Task: estimate the r2SCAN with HSE06 band edges result for ZnS(110) contacted by Y (remark: this method failed a lab check: a barrier's change between two contacts on one III–V crystal; this method failed a lab check: a barrier's change between two nitrides or other such compounds on Si or Ge).
Answer: barrier height ΦBn 1.10 eV and barrier height ΦBp 2.26 eV

Task: estimate the r2SCAN with HSE06 band edges result for ZnS(110) contacted by Mo (remark: this method failed a lab check: a barrier's change between two contacts on one III–V crystal; this method failed a lab check: a barrier's change between two nitrides or other such compounds on Si or Ge).
Answer: barrier height ΦBn 1.44 eV and barrier height ΦBp 1.92 eV

Task: estimate the r2SCAN+rVV10 with HSE06 band edges result for an In(110)/hexagonal GaN(11-20) Schottky contact, coincidence cell 2 (remark: this method failed a lab check: a barrier's change between two metals on one substrate).
Answer: barrier height ΦBn 0.970 eV and barrier height ΦBp 2.23 eV

Task: estimate the r2SCAN+rVV10 with HSE06 band edges result for a ScPt3(100)/monoclinic HfO2(111) Schottky contact (remark: this method failed a lab check: a barrier's change between two metals on one substrate).
Answer: barrier height ΦBn 1.97 eV and barrier height ΦBp 3.69 eV

Task: estimate the r2SCAN+rVV10 with HSE06 band edges result for a TmTl(110)/Gd2Ti2O7(110) Schottky contact (remark: this method failed a lab check: a barrier's change between two metals on one substrate; 4f levels left out).
Answer: barrier height ΦBn 0.475 eV and barrier height ΦBp 4.02 eV

Task: estimate the r2SCAN+rVV10 with HSE06 band edges result for ML GeSe/HfN(100) (remark: the sheet didn't stay whole; this method failed a lab check: a barrier's change between two contacts, against spectra).
Answer: barrier height ΦBn 0.414 eV and barrier height ΦBp 1.46 eV

Q: What does r2SCAN+rVV10 with HSE06 band edges give for an IrGe(011)/AlN(11-20) Schottky contact (remark: this method failed a lab check: a barrier's change between two metals on one substrate)?
A: The barrier height ΦBn is 2.89 eV and the barrier height ΦBp is 2.76 eV.

Q: What does r2SCAN+rVV10 with HSE06 band edges give for a Cu(100)/BeO(10-10) Schottky contact (remark: this method failed a lab check: a barrier's change between two metals on one substrate)?
A: The barrier height ΦBn is 5.02 eV and the barrier height ΦBp is 4.57 eV.

Task: estimate the r2SCAN+rVV10 with HSE06 band edges result for the Rh(001)–SrHfO3(001) (orthorhombic perovskite type) interface.
Answer: barrier height ΦBn 2.34 eV

Task: estimate the r2SCAN+rVV10 with HSE06 band edges result for a Nb5Se4(110)/AgInSe2(110) Schottky contact (remark: this method failed a lab check: a barrier's change between two metals on one substrate).
Answer: barrier height ΦBn -0.0633 eV and barrier height ΦBp 0.946 eV

Task: estimate the r2SCAN+rVV10 with HSE06 band edges result for a ZrRu(110)/AlGaN2(100) [wurtzite (11-20)] Schottky contact, coincidence cell 4 (remark: this method failed a lab check: a barrier's change between two metals on one substrate).
Answer: barrier height ΦBn 1.89 eV and barrier height ΦBp 2.50 eV

Task: estimate the r2SCAN+rVV10 with HSE06 band edges result for a TaS2(0001)/CdO(100) Schottky contact (remark: this method failed a lab check: a barrier's change between two metals on one substrate).
Answer: barrier height ΦBn 0.140 eV and barrier height ΦBp 0.738 eV